Computed values

Rh2GaSn (P4/mmm, #123) / r2SCAN / electrons per atom (filled shells, Rh 4d) 8.5 / band centre from the Fermi level (filled shells, Rh 4d) -2.90 eV / electrons per atom (filled shells, Ga 4s) 1.0 / band centre from the Fermi level (filled shells, Ga 4s) -7.84 eV / electrons per atom (filled shells, Ga 4p) 2.0 / band centre from the Fermi level (filled shells, Ga 4p) -4.59 eV
TlAgGa2Cl8 (R-3, #148) / r2SCAN+rVV10 / electrons per atom (filled shells, Tl 6s) 2.0 / band centre from the valence band top (filled shells, Tl 6s) -3.39 eV / electrons per atom (filled shells, Tl 6p) 0.6 / electrons per atom (filled shells, Ag 4d) 9.9 / band centre from the valence band top (filled shells, Ag 4d) -1.33 eV / electrons per atom (filled shells, Ga 4s) 0.9